| Crystal | Symmetry | Theory | Result |
|---|---|---|---|
| Pd4CuIn | C2/m, no. 12 | DFT (r2SCAN) | imaginary part of the interband dielectric function at 3 eV 10; imaginary part of the interband dielectric function at 5 eV 5.3 |
| AuIn3Sn2S8 | R3m, no. 160 | DFT (r2SCAN) | theoretical density 5.20 g/cm^3 |